According to DD-r2SCAN, substitutional Tc on the Si site in 4H-SiC (lowest-energy configuration for each charge state) (remark: not checked against measurements) has a lowest eigenvalue of the elastic dipole tensor in charge state -1, with the Fermi level at the VBM (positive for lattice expansion) of 9.0 eV, an elastic dipole tensor, middle principal component, q = -1, EF at VBM, positive if the defect expands the lattice of 9.0 eV and a highest principal component of the elastic dipole tensor, P_max (charge state -1, Fermi level at the valence band maximum, positive for expansion of the host) of 12.9 eV.
According to r2SCAN+rVV10 with PBEsol's Born charges and ε∞, rock-salt ZnO (stress-free, space group Fm-3m, pseudocubic axes a ≤ b ≤ c, single domain at 0 K and fixed strain) (remark: not checked against measurements) has a c-axis large-signal dielectric constant κ for a ±1 MV/cm field swing of 22.0, a ΔPc at 1 MV/cm of 1.86 μC/cm² and an energy storage density at 1 MV/cm along c of 0.92 J/cm³.
According to r2SCAN on r2SCAN+rVV10 geometries, the reaction Si-H + H2O → Si-OH + H2 of one molecule with one Si-H bond in silicon-rich hydrogenated amorphous silicon nitride (SiN:H) with 13% H (modelled as Si52N56H16) (mean over 3 typical bonds) (remark: the same calculation in r2SCAN+rVV10 missed its lab check on reaction energies; the glass is a bond-switching model) has a ΔE_rxn (vs. free molecule + empty glass, by-product removed to the gas phase, negative = favourable) of -0.98 eV.
According to r2SCAN-D4//PBE0-D3(BJ), the gas-phase reaction Nb(NEt2)5 → Nb(NHEt)(NEt2)4 + C2H4 (remark: not checked against measurements) has a single-step barrier height in enthalpy at 298 K of 255.7 kJ mol⁻¹.
At the transition-state theory on rev-vdW-DF2//r2SCAN+rVV10 level, the etch step (*Si)2(*SiI)SiI + I2(g) → (*Si)2SiI2 + *SiI2 (I2 breaking the Si-Si dimer bond) on Si(100) 2×1 with both atoms of every dimer bearing one I (1.18 nm² supercell) (remark: r2SCAN+rVV10 missed its lab check on barriers; a lower path may exist; includes the strain of a crowded layer) shows a log10(rate/s⁻¹) per free site, from the gas at 1 Torr and 25 °C of -39.8, a log10(rate/s⁻¹) per free site, from the gas at 1 Torr and 250 °C of -21.9, a log10(rate/s⁻¹) per free site, from the gas at 1 Torr and 600 °C of -12.2, a log10(k/s⁻¹) from the adsorbed state at 25 °C of -34.5, a log10(k/s⁻¹) from the adsorbed state at 250 °C of -14.3 and a log10(k/s⁻¹) from the adsorbed state at 600 °C of -3.5.
At the transition-state theory on rev-vdW-DF2//r2SCAN+rVV10 level, the reaction MoO2Cl2 → MoO2Cl* + Cl* on bare NiAl(110) surface (in-plane cell area 0.92 nm², pressure of the gas 10 Pa) (remark: this method missed its lab check on sticking probabilities; a higher saddle may lie on the way) shows a log10 of the back-reaction rate constant in s⁻¹ at 250 °C of 11.0.
According to rev-vdW-DF2, Al(C₂H₅)₂* + ScI₃* -> Al(C₂H₅)₂I* + ScI₂* on Al/Sc-terminated Al₃Sc (111) (remark: a lower path, on which other bonds change too, may exist) has a TS Sc···I distance (bond cleavage) of 4.79 Å, a length of the forming Al-I bond in the transition state of 2.89 Å, a transition-state imaginary-mode wavenumber with immobile slab atoms, sign dropped of 30 cm^-1, a transition-state net Bader charge of the adsorbate of -0.55 e and an E_ZPE(TS) − E_ZPE(IS) of -0.02 eV.
According to HSE06 on r2SCAN geometries, an O atom (bonded to 2 In and 1 Zn; 3.20 Å from the defect) at an O vacancy (charge 0; the missing O was bonded to 1 In and 2 Ga; nearest metals Ga at 1.7 Å, In at 1.9 Å, Ga at 2.4 Å, In at 3.3 Å and Ga at 3.4 Å) in a-InGaZnO₄ obtained at a quenching rate of 3 K ps⁻¹ (remark: such values missed their lab check; a learned potential made the glass) has a C_Q (e²qQ/h) of ¹⁷O of 5.04 MHz.
At the ωB97M-V//ωB97X-D3(BJ) level, gaseous SiF2(OCH2CF3) (name: difluoro(2,2,2-trifluoroethoxo)silicon) (remark: not checked against measurements) shows an adiabatic ionization potential with rearrangement of the cation of 6.44 eV.
According to B2GP-PLYP-D3(BJ)//ωB97X-D3(BJ), the RhF⁺ + O + 2e⁻ channel in electron ionization of gaseous RhOF (remark: not checked against measurements) has a thermodynamic threshold (T = 0 K) of 13.50 eV.
According to transition-state theory on rev-vdW-DF2//r2SCAN+rVV10, (cyclopentadienyl)tris(dimethylamido)hafnium adsorbed on a full inhibitor layer of butyl(dimethylamino)dimethylsilane (bound by SiMe2(nBu)(NMe2) + H* → SiC6H15* + C2H7N; 2.5 per nm²) on a-HfO₂ with a surface OH coverage of 6.7 per nm² (surface cell area 1.19 nm²) (remark: not checked against measurements; one patch of a glass that a learned potential made; with estimated vibrations) has a log10 of the molecular desorption rate constant in s⁻¹ at 150 °C of 12.1.
At the ωB97M-V//ωB97X-D3(BJ) level, the gas-phase dissociative ionization e⁻ + Sn(SiMe3)Cl3 → Sn(SiMe3)Cl2⁺ + Cl + 2 e⁻ (remark: not checked against measurements) shows a thermodynamic threshold (T = 0 K) of 10.69 eV.